DFT results

Task: estimate the hybrid DFT (HSE06) result for monoclinic Er2 O7 Zr2 in C2/m, no. 12.
Answer: largest spin moment on one atom 2.955 μB